Simulation summary

orthorhombic nickel monosilicide (NiSi) (Pmmn, no. 59), (1 0 0)-oriented surface, d_slab = 17.7 Å
functional: r²SCAN
D(E) averaged from about 0.2 eV below to about 0.2 eV above E_F: 0.286 states/eV per atom

L10 NiFe (P4/mmm), (110) surface, 10.5 Å film
functional: GGA-PBE
D(E) averaged from about 0.2 eV below to about 0.2 eV above E_F: 0.848 states/eV per atom
degree of spin polarisation around E_F: -60.40 %
largest on-site spin moment: 2.926 μB